Calculated properties

Compound & Symmetry & Case & Functional & Remark & Result \\
\hline
quartz (silica) & #154 & H-B pair (H_{i}–B_{Si}), charge 0, C1 symmetry, local vibrational mode: the 2nd highest of 7 & RPBE at r2SCAN's lattice & its lab check passed, but had no case like this & vibrational frequency in the harmonic approximation 1312 cm-1 \\
gas-phase negative ion formation via e⁻ + ScBr3 → ScBr2 + Br⁻ & - & - & PBE0-D3(BJ)//ωB97X-D3(BJ) & not checked against measurements & thermodynamic threshold (T = 0 K) 1.21 eV \\
Hf5NiSn3 & P63/mcm & r2SCAN structure & r2SCAN + Boltzmann transport with a constant mean free path & not checked against measurements & orbital magnetoresistance with the field perpendicular to the current (three-axis average, field × mean free path = 100 T nm) 4.6 %; orbital magnetoresistance with the field perpendicular to the current (three-axis average, field × mean free path = 1000 T nm) 99 %; orbital LMR at B × MFP = 100 T nm (mean of three axes) 2.7 %; orbital LMR at B × MFP = 1000 T nm (mean of three axes) 40 % \\
the reaction cyclo[C(C(C)(CH3))CHCC(C)CHCH]* → cyclo[C(C(C)(CH2))CHCC(C)CHCH]* + H* on Ru(10-11) & - & - & harmonic transition-state theory on rev-vdW-DF2 & this method missed its lab check on barriers & log10(k_f/s⁻¹) at 200 °C 6.0; log10(k_f/s⁻¹) at 300 °C 7.2; log10(k_f/s⁻¹) at 400 °C 8.1; log10(k_rev/s⁻¹) at 300 °C, per site at unit coverages 6.6 \\
atomic H adsorbed on fluorinated monoclinic ZrO2(-111), with 18.0 F per nm² & - & adsorbate density 0.75 nm^-2 & r2SCAN+rVV10 & the surface is metastable, as it has a lower form; a bond of the surface opens & surface deformation energy 2.06 eV; adsorbate-surface interaction energy E_int at the adsorbed geometry -3.14 eV; ΔE_c,nl on adsorption (nonlocal dispersion term) -0.02 eV; change in vibrational zero-point energy (ZPE) due to adsorption 0.27 eV; highest-frequency harmonic mode of the adsorbate 2360 cm-1 \\
BN & F-43m & interstitial P & HSE06 hybrid DFT & the guest may have taken a host atom's site & nearest-neighbour P–N distance, charge state +3 1.68 Å; nearest-neighbour P–N distance, charge state +1 1.68 Å; nearest-neighbour P–N distance, charge state 0 1.69 Å \\
diamond cubic silicon & - & substitutional Ta atom (Ta_{Si}), charge -1, spin 1, about Td symmetry, nucleus: Si with 4 Si at 2.35 to 2.36 Å, 7.72 Å from the atom with the most spin, mean of 12 alike & HSE06 hybrid DFT & the isotropic part lacks core polarization & isotropic HFCC of ²⁹Si -1.43 MHz; anisotropic ²⁹Si hyperfine constant b (A∥ = a + 2b) 0.06 MHz \\
an adlayer of CHC on Ni/Si-terminated NiSi(111) & - & 1.16 nm² cell & optB88-vdW//rev-vdW-DF2 & not checked against measurements; the surface itself rearranges & ΔE_f per adsorbate at 10.4 nm^-2 vs. CH4(g) and H2(g), mean 3.71 eV \\
GeO2 in its rutile form & - & P42/mnm, cell relaxed at zero pressure & r2SCAN+rVV10 & not checked against measurements & smallest unit-cell parameter 2.875 Å; length of the intermediate cell axis 4.404 Å; length of the longest cell axis 4.404 Å; volume per formula unit 27.87 Å³; maximum atomic displacement from ideal positions 0.00 Å \\
EtI adsorbed on bare monoclinic WO3(001) & - & molecular adsorption, coverage 0.92 nm⁻² & r2SCAN+rVV10 & - & q_ads (Bader, net) 0.15 e; change in vacuum level on adsorption -0.65 eV \\
neutral loss of NH2 on electron ionization of gaseous V(NH2)2 (products: V(NH2)⁺ + NH2 + 2 e⁻) & - & - & PBE0-D3(BJ)//ωB97X-D3(BJ) & not checked against measurements & thermodynamic threshold (T = 0 K) 10.22 eV \\
adlayer of RhCp on Rh(211) & - & cell cross-section 1.07 nm^2 & r2SCAN+rVV10//rev-vdW-DF2 & not checked against measurements; the slab's lower magnetic state isn't used & integral formation energy per adsorbate at 0.9 nm⁻², Rh(s)/CH4(g)/H2(g) references 4.52 eV; integral formation energy per adsorbate at 1.9 nm⁻², Rh(s)/CH4(g)/H2(g) references 4.54 eV; integral formation energy per adsorbate at 2.8 nm⁻², Rh(s)/CH4(g)/H2(g) references 4.67 eV; integral formation energy per adsorbate at 3.7 nm⁻², Rh(s)/CH4(g)/H2(g) references 4.97 eV \\
single N-for-O substitution in an amorphous oxide with cation composition In:Ga:Zn = 4:1:1 & - & Fermi level at the conduction-band minimum, relative to ½N2 and ½O2 & HSE06 hybrid DFT & a learned potential made the glass; not checked against measurements, and a related check on crystals missed & formation energy standard deviation among defect sites, charge +1 0.36 eV; formation energy standard deviation among defect sites, charge -1 0.24 eV \\
gas-phase dissociation InF3(NCMe) → InF2(NCMe) + F & - & NCMe: acetonitrile & B2GP-PLYP-D3(BJ)//ωB97X-D3(BJ) & not checked against measurements & BDE at 0 K 4.78 eV \\
amorphous MoO3 with 4.1 OH/nm² (model of the native oxide on Mo) & - & reaction O-H* + MoO2Cl2 → O-MoO2Cl* + HCl at a full inhibitor layer of aniline (bound by aniline + OH* → C6H6N* + H2O; 2.7 per nm²), less one molecule per cell,, supercell area 1.46 nm², p_gas = 10 Pa & transition-state theory on optB88-vdW//r2SCAN+rVV10 & not checked against measurements; a structure isn't fully relaxed; one patch of a glass that a learned potential made; with estimated vibrations & activation energy from the local Arrhenius slope for gaseous product desorption at 400 °C 0.40 eV; log10 k_des (k_des in s⁻¹) for the gaseous product at 400 °C 13.0 \\
zinc-blende Si0.5Ge0.5 & - & Ga-for-Si substitution (Ga_{Si}), an ordered alloy, charge -1, atom: Si with 4 Ge at 2.39 to 2.41 Å, 3.9 Å from the defect & PBEsol ΔSCF on r2SCAN geometries & such values missed their lab check; one k-point can split like atoms by about 0.3 eV; the frozen core may make Si's shifts 10 to 20% too large & Si 2p binding energy shift with respect to the pristine bulk -0.28 eV \\